First-principles data

tetragonal AgRu₇ [P4/mmm]
functional: SevenNet-0 (machine-learned potential)
remark: without LO-TO splitting
maximum zone-center phonon frequency (no LO-TO splitting): 213 cm⁻¹

tetragonal NaO₂Tb [I4₁/amd], (001) in-plane biaxial strain of +1%, no out-of-plane cell relaxation
functional: r²SCAN
remark: without LO-TO splitting
maximum zone-center phonon frequency (no LO-TO splitting): 413 cm⁻¹

tetragonal GaLa₃O [P4/mmm]
functional: GGA-PBEsol
remark: without LO-TO splitting
maximum zone-center phonon frequency (no LO-TO splitting): 371 cm⁻¹

In5N2P2As [R3m], +2.4% biaxial strain in the (0001) plane
functional: r²SCAN
remark: without LO-TO splitting
maximum zone-center phonon frequency (no LO-TO splitting): 520 cm⁻¹